Calculated properties

Tl substituting for Sn (next to 2 Ge, 1 Si and 1 Sn) in ordered Sn0.375Ge0.375Si0.25 (space group Pm, monoclinic) (1 out of 12) was studied in BLYP (remark: doubtful: it includes the strain energy of another functional's geometry), where its substitution energy E_sub equals 0.9 eV.